Calculated properties

[LAK on r2SCAN geometries] amorphous In-Ga-Zn oxide (In:Ga:Zn = 2:2:1), O atom (bonded to 2 In and 1 Ga; 3.25 Å from the defect) at interstitial H (charge -1; as a hydroxyl; nearest metals Ga at 2.4 Å, In at 2.6 Å, In at 2.7 Å, In at 3.2 Å and In at 3.2 Å) (remark: such values missed their lab check; a learned potential made the glass; metals trap two of the electrons, and in HSE06 such forms are almost never as stable as charge +1; includes a lasting rearrangement of the glass): NQCC C_Q for ¹⁷O = 3.48 MHz
[r2SCAN] amorphous InGaZnO₄ cooled from the melt at 3 K/ps, O atom (bonded to 2 In and 1 Ga; 3.77 Å from the defect) at interstitial H (charge -1; as H on metal; nearest metals Zn at 1.8 Å, In at 2.0 Å, Zn at 2.1 Å, Ga at 3.1 Å and Ga at 3.4 Å) (remark: such values missed their lab check; a learned potential made the glass; usually not the lowest form at this charge; includes a lasting rearrangement of the glass): NQCC C_Q for ¹⁷O = 5.36 MHz, EFG asymmetry parameter η = 0.15
[r2SCAN with semicore states] amorphous oxide with a metal composition of In:Ga:Zn = 1:3:2, O atom (bonded to 1 In, 1 Ga and 2 Zn at 1.88 to 2.28 Å), pristine, quenched model 5 (remark: such values missed their lab check; a learned potential made the glass): NQCC C_Q for ¹⁷O = -1.66 MHz
[HSE06 on r2SCAN geometries] amorphous oxide with a metal composition of In:Ga:Zn = 1:1:2, O atom (bonded to 1 In and 3 Zn; 3.41 Å from the defect) at an O vacancy (charge 0; the missing O was bonded to 1 In, 1 Ga and 2 Zn; nearest metals In at 1.5 Å, Zn at 2.2 Å, Zn at 2.3 Å, Ga at 2.7 Å and Zn at 3.5 Å) (remark: such values missed their lab check; a learned potential made the glass): NQCC C_Q for ¹⁷O = -3.88 MHz
[LAK on r2SCAN geometries] amorphous oxide with a metal composition of In:Ga:Zn = 1:1:4, O atom (bonded to 1 In, 1 Ga and 1 Zn; 1.87 Å from the defect) at an O vacancy holding two H (charge +2; as one H on metal and a hydroxyl; the missing O was bonded to 2 Ga and 1 Zn; nearest metals Ga at 1.8 Å, Zn at 1.9 Å, Ga at 2.0 Å, Ga at 3.2 Å and Ga at 3.4 Å) (remark: such values missed their lab check; a learned potential made the glass): NQCC C_Q for ¹⁷O = 4.89 MHz
[HSE06 on r2SCAN geometries] indium gallium oxide (amorphous, 1 In per 1 Ga), O atom (bonded to 3 Ga; 3.03 Å from the defect) at an O vacancy holding one H (charge -1; as H on metal; the missing O was bonded to 3 In and 1 Ga; nearest metals Ga at 1.7 Å, In at 1.8 Å, In at 2.5 Å, Ga at 3.6 Å and Ga at 3.7 Å) (remark: such values missed their lab check; a learned potential made the glass; metals trap two of the electrons, and in HSE06 such forms are almost never as stable as charge +1): NQCC C_Q for ¹⁷O = 5.79 MHz
[LAK on r2SCAN geometries] amorphous oxide with a metal composition of In:Ga:Zn = 5:1:3, O atom (bonded to 3 In and 1 Zn; 2.80 Å from the defect) at an O vacancy (charge 0; the missing O was bonded to 4 In; nearest metals In at 1.7 Å, In at 1.9 Å, In at 2.1 Å, In at 2.6 Å and Zn at 3.2 Å) (remark: such values missed their lab check; a learned potential made the glass; it may ionize in a larger cell): NQCC C_Q for ¹⁷O = 2.13 MHz
[LAK on r2SCAN geometries] am-In₂O₃, O atom (bonded to 4 In; to 3 In without the defect; 3.78 Å from the defect) at an O vacancy (charge +2; the missing O was bonded to 4 In; nearest metals In at 2.2 Å, In at 2.3 Å, In at 2.3 Å, In at 2.7 Å and In at 3.6 Å) (remark: such values missed their lab check; a learned potential made the glass; includes a lasting rearrangement of the glass): NQCC C_Q for ¹⁷O = 2.00 MHz
[r2SCAN] amorphous oxide with a metal composition of In:Ga:Zn = 3:1:2, O atom (bonded to 2 In, 1 Ga and 1 Zn; 3.30 Å from the defect) at an O vacancy (charge +2; the missing O was bonded to 1 In, 2 Ga and 1 Zn; nearest metals Zn at 2.0 Å, In at 2.1 Å, Ga at 2.2 Å, Ga at 2.3 Å and In at 3.7 Å) (remark: such values missed their lab check; a learned potential made the glass; includes a lasting rearrangement of the glass): NQCC C_Q for ¹⁷O = -1.76 MHz, EFG asymmetry parameter η = 0.57